r²SCAN+rVV10 predicts that CaSnO$_{3}$ (10$\bar{1}$4) [R$\bar{3}$] with a ZnSe (110) [F$\bar{4}$3m] overlayer has a work of separation of 1.10 J/m², a shortest distance across of 1.95 Å and an interface dipole of 0.44 eV. r²SCAN+rVV10 gives the InGaAs$_{2}$ (100) [P$\bar{4}$m2] [zincblende (110)]/InGaP$_{2}$ (100) [P$\bar{4}$m2] [zincblende (110)] interface (remark: not checked against measurements) a valence offset (film less substrate) of 0.48 eV and a conduction offset (film less substrate) of -0.67 eV. r²SCAN with HSE06 band edges gives K in contact with diamond (111) (remark: this method failed its lab check) an electron barrier of 3.28 eV and a hole barrier of 2.02 eV. r²SCAN+rVV10 predicts that BaSrTi$_{2}$O$_{6}$ (110) [I4mm] [perovskite (100)] with a ZnAl$_{2}$Se$_{4}$ (100) [I$\bar{4}$] overlayer has a work of separation of 0.26 J/m², a shortest distance across of 2.87 Å and an interface dipole of -0.73 eV. r²SCAN+rVV10 predicts that P63/mmc Be(10-10) on Pca21 ZrO2(100) (remark: this method failed a lab check: work of separation) has a work of separation of 1.57 J/m². r²SCAN+rVV10 with HSE06 band edges predicts that the Ca$_{2}$V$_{2}$O$_{7}$ (101) [P$\bar{1}$]/Ba$_{2}$OTe (001) [P4/nmm] interface has a valence offset (film less substrate) of -3.01 eV and a conduction offset (film less substrate) of -0.92 eV. r²SCAN+rVV10 predicts that Y$_{3}$TaO$_{7}$ (110) [C222$_{1}$] with a TiAl (101) [P4/mmm] overlayer has a shortest distance across of 1.89 Å and an interface dipole of 1.99 eV. r2SCAN meta-GGA gives Pd$_{3}$B in contact with InP (110) an interface energy of 0.04 J/m². r²SCAN with HSE06 band edges predicts that RhTe$_{2}$ in contact with ZnO (10$\bar{1}$0) (remark: this method failed its lab check) has an electron barrier of 0.72 eV and a hole barrier of 1.78 eV. r²SCAN+rVV10 gives BaSrTi$_{2}$O$_{6}$ (100) [I4mm] [perovskite (110)] with a ThO$_{2}$ (110) [Fm$\bar{3}$m] overlayer a work of separation of 1.22 J/m², a shortest distance across of 2.38 Å and an interface dipole of -1.29 eV. r²SCAN+rVV10 predicts that Cu$_{3}$Al (001) [Pmmn] with a Nb$_{3}$Au (100) [Pm$\bar{3}$n] overlayer has a work of separation of 3.50 J/m², a shortest distance across of 2.56 Å and a contact potential of -0.28 eV. HSE06 with r²SCAN's spin-orbit shift gives SnS2 on WSeTe (remark: unreliable, as it has next to no gap) a calculated lower sheet's gap of 1.493 eV and a calculated upper sheet's gap of 2.457 eV. r2SCAN meta-GGA predicts that YAg in contact with diamond (110) has an interface energy of 3.04 J/m². r²SCAN with HSE06 band edges gives Pt$_{7}$Cu in contact with 4H-SiC (0001) (remark: this method failed its lab check) an electron barrier of 1.97 eV and a hole barrier of 1.17 eV. HSE06 + SOC gives AlAs$_{1-x}$Sb$_{x}$ (x = 0.625)/In$_{x}$Al$_{1-x}$As (x = 0.5625) grown on AlAs$_{0.375}$Sb$_{0.625}$(001) an electron barrier from the first layer into the second of -0.571 eV, a hole barrier from the first layer into the second of 0.236 eV, a calculated first layer's gap of 1.489 eV and a calculated second layer's gap of 1.154 eV. r²SCAN+rVV10 predicts that bilayer PdSeS has a normal stiffness of 77.5 GPa/nm, a shear stiffness of 22.6 GPa/nm and a gap between the layers' outermost nuclei of 2.393 Å.